Simulation summary

| formula | symmetry | functional | energy of mixing from AgCu2AsSe4 and AgCu2BiSe4 in the I-42m structure [meV/atom] |
|---|---|---|---|
| Ag2Cu4BiAsSe8 | Amm2, orthorhombic | DFT-HSE06 | 8.291 |